crystal	symmetry	case	method	remark	work function [eV]
UAg2Tl2Se4	C2/m	(010) surface, 6.3 Å film	PBEsol	-	4.50
Pt3Ni	R-3m	(11-20) surface, 5.4 Å film	HSE06	-	5.13
hexagonal ZrTiAs2(11-20) slab	P63mc, No. 186	film 5.5 angstroms in thickness	HSE06	-	4.12
tetragonal Mg5Rh4Pt(110) slab	P4/mmm, No. 123	film 8.7 angstroms in thickness	PBEsol	-	4.30
tetragonal Mg5Zn4Al4(101) slab	I4/m, No. 87	film 3.8 angstroms in thickness	PBEsol	-	3.76
SrAg2GaSi	-	(100)-oriented film, ca. 9 Å thick, in the ordered crystal's own setting	TM	-	3.51
Fe2Ge	-	(110)-oriented film, ca. 11 Å thick, outermost iron exchanged for ruthenium	BEEF-vdW	-	4.64
Au3Ag4	-	(001)-oriented film, film thickness ~12 Å	r2SCAN	-	4.42
tetragonal Ga2Sn2Bi(100) slab	P4/mbm, No. 127	film 8.5 angstroms in thickness	r2SCAN	-	4.25
cubic MgMnAu2(110) slab	Fm-3m, No. 225	film 6.8 angstroms in thickness	PBEsol	-	4.27
tetragonal BaAu3Ge(100) slab	I4mm, No. 107	film 9.5 angstroms in thickness	HSE06	-	3.63
tetragonal BaMgCuAs2(100) slab	I-4m2, No. 119	film 8.4 angstroms in thickness	mBEEF	-	3.36
MgZrPd2	P4/mmm	(110) surface, 4.5 Å film	HSE06	doubtful	3.66
Sc2TiNbGe2	P-4m2	(001) surface, 22.0 Å film	TASK	-	2.05
cubic MgHfPtPd(110) slab	F-43m, No. 216	film 11.4 angstroms in thickness	r2SCAN+SOC	-	4.12
hexagonal Ti4AuC2Sb(11-20) slab	P-6m2, No. 187	film 7.8 angstroms in thickness	PBEsol	-	3.95
cubic VRu2Zn(110) slab	Fm-3m, No. 225	film 4.2 angstroms in thickness	PBEsol	-	4.84
Pd4P	I41/a	(001) surface, 8.3 Å film	HSE06	-	4.53
tetragonal BaRuP(101) slab	P4/nmm, No. 129	film 14.9 angstroms in thickness	r2SCAN	-	3.15
Ba2SrReO6	C2/m	(010) surface, 6.0 Å film	HSE03	-	2.01
tetragonal Ti3Te2	I4/mmm, No. 139	2D slab, 3L	r2SCAN+D3(BJ)	-	4.16
tetragonal Sc2FeAg(110) slab	P4/mmm, No. 123	film 4.4 angstroms in thickness	rMS-RPBEl	doubtful	2.84
rhombohedral Au7Ag6(10-11) slab	R-3m, No. 166	film 13.9 angstroms in thickness	HSE06	-	4.51
CePd2Si2	-	(100)-oriented film, film thickness ~8 Å	PBEsol	-	3.97